Calculated properties

| Formula | Space group | System | Functional | Remark | Result |
|---|---|---|---|---|---|
| Be2H4BNO3F2 | R3, rhombohedral | Sn substitutional on B (SnB), 1 of 4 replaced | r²SCAN+D3(BJ) | - | net spin moment of the cell 1 μB |
| Na3LuCl6 | R3, rhombohedral | neutral Cl vacancy (VCl) (site 1 of 2), supercell size: 30 atoms | r²SCAN+D4 | - | net spin moment of the cell 1 μB; largest spin moment on one atom 0.121 μB |
| YAP (yttrium orthoaluminate) | - | Cr substitutional on Al (CrAl), 1 of 8 replaced | LDA+U | - | net spin moment of the cell 3 μB; largest spin moment on one atom 2.765 μB |
| Tl2ZrBr6 | C2/m, monoclinic | Pb substitutional on Tl (PbTl), 1 of 8 replaced | ωB97X | - | net spin moment of the cell 1 μB; largest spin moment on one atom 0.713 μB |
| Hg3ZrS2Cl6 | P21/c, monoclinic | Au substitutional on Hg (AuHg) (site 1 of 2), 1 of 6 replaced | r²SCAN | doubtful | net spin moment of the cell 1 μB; largest spin moment on one atom 0.385 μB |
| wolframite-type MgMoO4 | P2/c | In substituting for Mo, 1 in 4 | GGA-PBEsol | - | net spin moment of the cell 3 μB; largest spin moment on one atom 0.647 μB |
| Li2TlI3 | P-4m2, tetragonal | neutral native I interstitial (I_i), supercell size: 48 atoms | GGA-PBEsol | - | net spin moment of the cell 0.999 μB; largest spin moment on one atom 0.258 μB |
| BaLa2Te4 | Cmcm, orthorhombic | Sb substitutional on Te (SbTe) (next to 2 Ba and 2 La), 1 of 16 replaced | GGA-PBEsol | - | net spin moment of the cell 1 μB; largest spin moment on one atom 0.429 μB |
| Cd8SeTe7 | P3m1 | Bi substituting for Te (site 1 of 7), 1 in 21 | BLYP | doubtful: the moment doesn't fit the electron count, so bands are partly filled on this k-mesh | net spin moment of the cell 0.570 μB; largest spin moment on one atom 0.127 μB |
| hexagonal perovskite Ba3CaRu2O9 | - | neutral native Ru interstitial (Ru_i), supercell size: 30 atoms | r²SCAN+rVV10 | not the ground state | net spin moment of the cell 8 μB; largest spin moment on one atom 1.343 μB |
| ordered Sr0.25Ca0.75O | Pm-3m, cubic | Lu substitutional on Sr (LuSr), 1 of 4 replaced | SCAN | doubtful: the moment doesn't fit the electron count, so bands are partly filled on this k-mesh | net spin moment of the cell 0.777 μB; largest spin moment on one atom 0.035 μB |
| Y2LuAlO6 | R-3, rhombohedral | Hf substitutional on Y (HfY), 1 of 8 replaced | TM | - | net spin moment of the cell 1 μB; largest spin moment on one atom 0.282 μB |